First-principles data

HISS run on Ti_Si–H complex near the interface of HfO2/SiO2 on Si0.75Ge0.25(001) strained to Si, 3.2 Å beneath interface 1 in Si0.75Ge0.25, upper (001) Si0.75Ge0.25–SiO2 interface (remark: one site in one model; the passivant doesn't stay bonded at the defect; includes a wider rearrangement of the stack; not checked against measurements) finished: trap energy ET − EV for the +1/0 transition, with respect to the Si0.75Ge0.25 valence band = 0.27 eV, trap energy ET − EV for the +1/-1 transition, with respect to the Si0.75Ge0.25 valence band = 0.42 eV, trap energy ET − EV for the 0/-1 transition, with respect to the Si0.75Ge0.25 valence band = 0.57 eV
DFT (r2SCAN) run on vacant Ge site near the interface between a SiO2 layer and the underlying Si0.75Ge0.25(001) held at the in-plane lattice constant of Si, 6.1 Å into Si0.75Ge0.25 from interface 2, local environment 1 Ge + 3 Si (remark: one site in one model; a nearby site is lower; a lower state of another sort isn't counted; not converged with the cell's size; the same calculation in HSE06 missed its lab check) finished: trap energy ET − EV for the 0/-1 transition, with respect to the Si0.75Ge0.25 valence band = 0.23 eV
TASK run on Hf on Si's site near the interface of pseudomorphic Si0.75Ge0.25 on Si(001), 2.0 Å into the Si from interface 1, at a site bonded to 4 Si (remark: one site in one model; one charge is only metastable; includes a wider rearrangement of the stack) finished: trap energy ET − EV for the +2/0 transition, with respect to the Si0.75Ge0.25 valence band = -0.54 eV